Simulation summary

- TiCrC2 (R3m): r²SCAN+rVV10 density of states within about 0.2 eV of the Fermi level 0.069 states/eV per atom